amorphous InGaZnO4 quenched at 270 K/ps, H atom (neighbours Zn at 1.59 Å (which has 3 O), In at 2.08 Å (5 O); nearest O at 2.71 and 2.75 Å) at an O vacancy holding two H (charge 0; as two H on metals; the missing O was bonded to 2 In and 2 Zn; nearest metals Zn at 1.8 Å, Zn at 2.0 Å, In at 2.2 Å, Ga at 3.4 Å and Ga at 3.5 Å) / LAK on r2SCAN geometries (remark: such values missed their lab check, which had only other elements; a learned potential made the glass; includes a lasting rearrangement of the glass) / quadrupolar coupling C_Q(²H) 0.065 MHz / quadrupolar asymmetry parameter ηQ 0.23